Simulation summary

HSE06 on r2SCAN geometries gives GaN (P63mc) with Y on 6.25% of the Ga sites (2.7×10²¹ cm⁻³) (periodic array of neutral dopants, at the undoped r2SCAN lattice, no spin-orbit coupling) (remark: not checked against measurements) a scattering potential of the dopant for conduction electrons (product of cell volume and r.m.s. matrix element, wave vector change 0.61 Å⁻¹, 1.21 eV from the band edge) of 45 eV Å³.
TASK on r2SCAN geometries predicts that GaP:Te (F-43m, N_Te = 7.7×10²⁰ cm⁻³, 3.12% of P sites) (neutral dopants on a regular lattice, r2SCAN cell of the dopant-free crystal, SOC off) (remark: not checked against measurements) has a scattering potential of the dopant for conduction electrons (product of cell volume and r.m.s. matrix element, wave vector change 1.15 Å⁻¹, 0.03 eV from the band edge) of 120 eV Å³.
r2SCAN gives 4H-SiC (space group P6₃mc) in which Pb replaces 2.78% of the C atoms (1.3×10²¹ cm⁻³) (periodic supercell, dopant charge state q = 0, h site next to 4 Si, undoped r2SCAN cell parameters, site point group 3m, SOC not included) (remark: not checked against measurements; another form is close in energy, and other methods may prefer it) a scattering potential of the dopant for conduction electrons (product of cell volume and r.m.s. matrix element, wave vector change 0.79 Å⁻¹, 0.40 eV from the band edge) of 80 eV Å³.
r2SCAN predicts that I:CdS in the wurtzite (P6₃mc) structure at [I] = 5.5×10²⁰ cm⁻³, i.e. 2.78% of the S sites (neutral dopants in a periodic supercell, lattice constants fixed at the undoped r2SCAN+rVV10 values, without SOC) (remark: not checked against measurements) has a scattering potential of the dopant for conduction electrons (product of cell volume and r.m.s. matrix element, wave vector change 0.47 Å⁻¹, 0.85 eV from the band edge) of 32 eV Å³.